Task: estimate the r2SCAN+rVV10 result for the (100) surface of Tl2GeTe4 (Pnma).
Answer: ionization energy 4.8 eV

Task: estimate the r2SCAN result for the TlCuO(100) surface (Pnma).
Answer: ionization energy 4.1 eV

Task: estimate the r2SCAN result for the GaSnAsO6(11-20) surface (P312).
Answer: ionization energy 8.1 eV

Task: estimate the r2SCAN result for the BeGaAsTe(11-20) surface (P3m1).
Answer: ionization energy 5.3 eV

Q: What does r2SCAN give for the (110) surface of AlCr(BO3)2 (C2/m)?
A: The ionization energy is 6.2 eV.

Q: What does r2SCAN+rVV10 give for the In4AsP3(010) surface (Pmn21)?
A: The ionization energy is 5.2 eV.

Q: What does r2SCAN+rVV10 give for the (010) surface of K2PdPoSe (Imm2)?
A: The ionization energy is 2.5 eV.

Q: What does r2SCAN+rVV10 give for the CuAu-I GaAlAs2(112) surface?
A: The ionization energy is 5.4 eV.

Task: estimate the r2SCAN result for the KNbS2(11-20) surface (R3m).
Answer: ionization energy 2.4 eV

Task: estimate the r2SCAN result for the (100) surface of SiC (Pbam).
Answer: ionization energy 5.5 eV
When SiC (cubic, F-43m) is measured, the ionisation energy is 7 eV (photoemission threshold).

Task: estimate the r2SCAN result for the CsBaVO4(011) surface (P212121).
Answer: ionization energy 5.0 eV

Task: estimate the r2SCAN+rVV10 result for the Na2(N3)Cl(10-14) surface (R-3m).
Answer: ionization energy 5.9 eV